First-principles data

[DD-PBE0] one added water molecule (whole or as two hydroxyls) in amorphous In-Ga oxide (In:Ga = 1:2), at a site beside a void where it rests at charge 0 as two hydroxyls, with O bonded to In at 2.12 Å, In at 2.17 Å, and O bonded to Ga at 1.93 Å, In at 2.19 Å (remark: a learned potential made the glass; not checked against measurements, and a related check on crystals missed; one site in one model): E_2OH − E_molecule = -0.22 eV
[r²SCAN] interstitial O at the Σ5(210)[001] STGB in CsCl-type RuAl, solute coverage of 0.84 nm⁻² (remark: not checked against measurements): segregation energy relative to the equivalent site in bulk RuAl (negative if bound), most stable site = -0.73 eV